First-principles data

r2SCAN+rVV10//rev-vdW-DF2 gives O2 dissociation (O2* → 2 O*) on Ru(0001) with 2.9 preadsorbed C2H5 per nm² (simulation cell of 1.02 nm² in the surface plane) (remark: the same calculation in rev-vdW-DF2 missed its lab check on clean surfaces' barriers; the layer rearranges into a higher form than its reference, and a lower one may exist; the search may have missed a lower arrangement of the layer; no saddle, as the path falls straight to the products) a maximum energy along the proposed path relative to the separately adsorbed products of 4.40 eV.

optB88-vdW//rev-vdW-DF2 gives the reaction CuCl* → Cu* + Cl* on Al-terminated θ-CuAl2(001) precovered with 4.1 CH3 per nm² (simulation cell of 1.46 nm² in the surface plane) (remark: the same calculation in rev-vdW-DF2 missed its lab check on clean surfaces' barriers; the surface itself rearranges; an adsorbed atom has sunk below the surface; no saddle, as the path falls straight to the products; the top lies below the separated reactants or products) a maximum energy along the proposed path relative to the separately adsorbed products of 0.57 eV.

r2SCAN+rVV10//rev-vdW-DF2 gives H transfer from adsorbed Si2H6 to the surface, leaving adsorbed SiH3SiH2, on Si-terminated C54-TiSi2(111) already bearing 3.7 N(CH3)2 per square nanometer (simulation cell of 1.36 nm² in the surface plane) (remark: the same calculation in rev-vdW-DF2 missed its lab check on clean surfaces' barriers; the layer rearranges into a higher form than its reference, and a lower one may exist; the barrier may be far too high, as the top wasn't joined to the reactant; no saddle, as the path falls straight to the products) a maximum energy along the proposed path relative to the separately adsorbed products of 1.25 eV and a peak energy of the proposed reaction pathway with respect to the gaseous reactant of 0.52 eV.

optB88-vdW//rev-vdW-DF2 gives the reaction H2* → 2 H* on Ir(111) precovered with 3.1 acac per nm² (1.61 nm² cell, acac: acetylacetonate) (remark: the same calculation in rev-vdW-DF2 missed its lab check on clean surfaces' barriers; the layer rearranges into a lower form than its reference; the layer has a lower arrangement that the search missed; the search may have missed a lower arrangement of the layer; no saddle, as the path falls straight to the products) a maximum energy along the proposed path relative to the separately adsorbed products of 0.57 eV.